Simulation summary

Crystal	Symmetry	System	Functional	Remark	Result
Li₃InSe₂Cl₂	#115	-	HSE06 hybrid DFT	-	calculated band gap 3.13 eV
Ca₅Si₄B₃₀	#65	-	r2SCAN meta-GGA	-	surface energy of the lowest termination of the easiest face 1.36 J/m²; share of Si in the easiest face as seen from above 93 %
(0001) MoOsIrB surface	#164	-	r2SCAN meta-GGA	-	work function 5.39 eV
Ba₃Pb₂O₇	#136	-	r2SCAN meta-GGA	-	formation energy -2.09 eV per atom
MoO3	P212121	-	r2SCAN meta-GGA	-	shear modulus 27 GPa; Young's modulus 62 GPa
(110) Sr₁₀Ca₂Ga₄Al₁₀O₃₂Te surface	#82	-	r2SCAN meta-GGA	may be polar	surface energy 1.12 J/m²
La₂Ni₃	#14	no spin	r2SCAN meta-GGA	-	density 7.94 g/cm³; cohesive energy 4.63 eV/atom; states at Fermi level 0.855 per eV per atom
In2AsP	Pna21	-	HSE06 hybrid DFT	-	calculated least direct gap 0.91 eV; calculated band gap with spin-orbit coupling 0.83 eV
Ba4WO7	P21	-	HSE06 hybrid DFT	-	calculated least direct gap 4.28 eV; density 6.50 g/cm³; energy above competing phases 31 meV/atom
BaLuYSn₂Se	#59	-	DFT-LDA	-	shear modulus 33 GPa; Young's modulus 85 GPa
Ba₂TiO₄	#14	-	r²SCAN+rVV10	-	shear modulus 33 GPa; Young's modulus 86 GPa
CsRbSn2P2	P21/m	-	HSE06 hybrid DFT	-	calculated least direct gap 0.85 eV; calculated band gap with spin-orbit coupling 0.72 eV
Sc₁₂AlSe₁₆	#115	-	r2SCAN meta-GGA	-	density 4.71 g/cm³; energy above competing phases 58 meV/atom; cohesive energy 5.03 eV/atom; states at Fermi level 0.38 per eV per atom
(43̄1̄1) KBa₇Bi₃Te₃ surface	#146	-	r²SCAN+rVV10	-	surface energy 0.57 J/m²
K4Ag(CN2)2Br	Immm	-	r²SCAN+rVV10	-	volume 18.4 Å³ per atom
Cs₂Zr₇Ta₂C₆Bi₄	#148	-	r2SCAN meta-GGA	-	formation energy -0.76 eV per atom